Calculations on a shorted MIM capacitor with a wurtzite Al0.67Sc0.33N(0001) dielectric and Pt(111) electrodes (8 cation planes thick, ordered alloy with zigzag chains of the rarer cation, fcc Pt strained to fit the film, abrupt single-domain model, with 1 N removed and 1 O added for each outermost cation at its top interface) with TASK on r2SCAN+rVV10 geometries (remark: not checked against measurements; a band edge is near the Fermi level in r2SCAN+rVV10, so carriers may spill into the film; such voltages were far off in lab checks, mostly with the wrong sign) yield a built-in voltage V_bi (top minus bottom electron barrier, D = 0) of -1.25 V. With RPBE on r2SCAN geometries, we obtain for vacancy-mediated migration of Mn in Ru1 Ti1 (Pm-3m, No. 221) (replacing ruthenium, with a ruthenium-site vacancy as its partner) (remark: not checked against measurements) a solute–vacancy binding energy (positive = attractive) of -0.04 eV. With DFT-HSE06, we obtain for H_i near the SiO2/GaN interface, both polar faces of GaN (1.5 Å into the amorphous SiO2 from interface 1, the Ga face, (0001), of GaN against SiO2, bonded to 1 O at charge +1, bonded to 1 Ga at charge -1) (remark: one site in one model; this method missed its lab check) a thermodynamic charge transition level ε(+1/-1) referenced to the GaN valence band maximum of 2.54 eV, a (+1/-1) charge transition level below the CBM of GaN of 0.67 eV, a +1/-1 trap level above the valence band edge of amorphous SiO2 of 3.59 eV and a depth of the (+1/-1) defect level below the conduction band edge of amorphous SiO2 of 3.88 eV. Calculations on Pd in place of one Si atom 0.6 Å below the Co/Si-terminated CoSi(100) surface with BEEF-vdW on rescaled rev-vdW-DF2 geometries (remark: the same calculation in rev-vdW-DF2 missed its lab check on pure metals; the clean slab may be magnetic) yield a Pd-for-Si substitution energy vs. solid palladium and silicon of 1.59 eV.